With SG4, we obtain for the (11-20) face of rhombohedral Hf$_{2}$ZnC (R-3m) (8.1 Å film) (remark: doubtful: it includes the strain energy of another functional's geometry) a surface energy of 2.53 J/m².